Simulation summary

r2SCAN meta-GGA gives La5Ni2Ga [I4/mcm] a ⟨V_Bader⟩(La) of 26.8 Å3, a ⟨V_Bader⟩(Ni) of 23.7 Å3 and a ⟨V_Bader⟩(Ga) of 33.6 Å3.
r2SCAN meta-GGA predicts that Y3Al3Si [Imm2] has an elastic constant C44 of 45.2 GPa, an elastic constant C55 of 50.9 GPa and an elastic constant C66 of 71.8 GPa.
r²SCAN+rVV10 predicts that Cs6HBr2Cl3 [C2/m] has an electron effective mass along b of 0.56 mₑ, a m_e* (16° from [100]) of 0.94 mₑ and an electron effective mass along a direction 16° from the reciprocal axis c* of 1.2 mₑ.
r2SCAN meta-GGA predicts that LaPd2Pt [P4/mmm] has a T_vis of a 10 nm film of 19 %, a hyperbolic spectral bandwidth Δ(ħω) of 0.00 eV and a mean imaginary part of the interband dielectric function from 800 to 2500 nm of 0.77.
r2SCAN meta-GGA gives C9H11Cl3N2O3 [P-1] an E_g (r2SCAN, no SOC) of 3.81 eV.
r2SCAN meta-GGA gives Pd7AuAs2 [I4/mmm] a mean atomic volume of 16.2 Å3/atom.
r2SCAN meta-GGA gives BaPd2GaAl2 [Cmcm] a Ba 5d contribution to N(E_F) in states per eV per Ba atom of 0.55, a Pd 4d contribution to N(E_F) in states per eV per Pd atom of 0.23, a Ga 4s contribution to N(E_F) in states per eV per Ga atom of 0.033, a Ga 4p contribution to N(E_F) in states per eV per Ga atom of 0.33 and an Al 3p contribution to N(E_F) in states per eV per Al atom of 0.48.
r2SCAN meta-GGA predicts that BaSr5Mg6 [Cmmm] has a first-neighbor distance r(Sr–Mg) of 3.60 angstrom and a first-neighbor distance r(Ba–Mg) of 3.69 angstrom.
r²SCAN+U+rVV10 predicts that KTlMn2Cl6 [C2/c] has an average QTAIM charge of K of 0.85 e, an average QTAIM charge of Tl of 0.77 e, an average QTAIM charge of Mn of 1.42 e and an average QTAIM charge of Cl of -0.74 e.
r2SCAN meta-GGA gives Ti2RhPt5 [Pbam] a density of states at the Fermi energy including spin-orbit interaction of 0.47 per eV per atom and a cohesive energy with SOC of 5.94 eV per atom.
HSE06 hybrid DFT predicts that barium cyanate (BaC2O2N2) [R-3c] has a calculated minimum direct energy gap of 6.04 eV and a calculated band gap with SOC of 6.00 eV.
r2SCAN meta-GGA gives Ba5O(PO4)3 [P63/m] a barium 5p occupation number per atom of 5.9, a mean energy of the filled barium 5p states measured from the valence band edge of -10.05 eV, a phosphorus 3p occupation number per atom of 1.1, a mean energy of the filled phosphorus 3p states measured from the valence band edge of -4.34 eV, an oxygen 2p occupation number per atom of 5.2 and a mean energy of the filled oxygen 2p states measured from the valence band edge of -2.01 eV.
r2SCAN meta-GGA predicts that Cs3(NH3)4H3 [I-43d] has a Cs-site V_zz of -0.83 ×10²¹ V/m², a Cs quadrupolar asymmetry parameter η_Q of 0.00, a Cs quadrupolar coupling magnitude of 0.069 MHz, a highest pure quadrupole resonance frequency of cesium of 0.015 MHz, a N-site V_zz of -6.94 ×10²¹ V/m² and a N quadrupolar asymmetry parameter η_Q of 0.00.
r²SCAN+U predicts that MnPO4 [Pnma] has a first-neighbor distance r(P–O) of 1.52 angstrom and a first-neighbor distance r(Mn–O) of 1.86 angstrom.
r²SCAN shifted to the HSE06 gap gives indium(III) iodate (In(IO3)3) [P63] a n(0) of 1.94, an ε_∞ of 3.75, an index of refraction at 589 nm of 1.99, a long-wavelength refractive-index anisotropy of 0.156, a 589 nm birefringence of 0.172 and a constringence of 27.
r2SCAN meta-GGA predicts that La2TiPd4Sb3 [P-4m2] has a La magnetic moment of 0.04 μ_B and a Ti magnetic moment of 0.80 μ_B.